Calculated properties

1. saddle point of the gas-phase MoCl₅ + SiH₃OH → Mo(OSiH₃)Cl₄ + HCl reaction, doublet path; second reactant: a molecular model of a lone silanol, in its smallest model; surface modeled: silica: ωB97X-D3(BJ) interatomic distance R(Mo-Cl) of the cleaving bond 2.62 angstrom, breaking-bond Mo-Cl MBO 0.58, interatomic distance R(H-O) of the cleaving bond 1.29 angstrom, breaking-bond H-O MBO 0.30, r(Mo–O) for the bond being formed 1.97 angstrom, forming-bond Mo-O Mayer BO 0.67
2. reaction of MoH₂(O)Cl₂ with H₂ to form MoH₃(O)Cl and HCl in the gas phase: ωB97X-D3(BJ) reacting Mo-Cl bond length in reactant 1 2.27 angstrom, MBO of the reacting Mo–Cl bond in reactant 1 1.02, Hirshfeld charge of Mo in the first reactant 0.71 e, H–H distance of the second reactant's reacting bond 0.76 angstrom, Mayer bond index of the reacting H–H bond of the second reactant 1.00
3. MoH₃Cl₂ + AlH₃ → MoH₄Cl + AlH₂Cl (gas-phase ligand exchange): ωB97X-D3(BJ) reacting Mo-Cl bond length in reactant 1 2.22 angstrom, MBO of the reacting Mo–Cl bond in reactant 1 1.10, Hirshfeld charge of Mo in the first reactant 0.53 e, Al–H bond length (reacting bond, second reactant) 1.59 angstrom, Mayer bond order of the reacting Al-H bond in the second reactant 0.95, Hirshfeld charge of the aluminum atom in the second reactant 0.49 e
4. the transition state of the gas-phase protolysis MoCl2I3 + HI → MoClI4 + HCl, doublet path: ωB97X-D3(BJ) interatomic distance R(Mo-Cl) of the cleaving bond 2.50 angstrom, breaking-bond Mo-Cl MBO 0.71, interatomic distance R(H-I) of the cleaving bond 1.79 angstrom, breaking-bond H-I MBO 0.59, r(Mo–I) for the bond being formed 2.93 angstrom, forming-bond Mo-I Mayer BO 0.61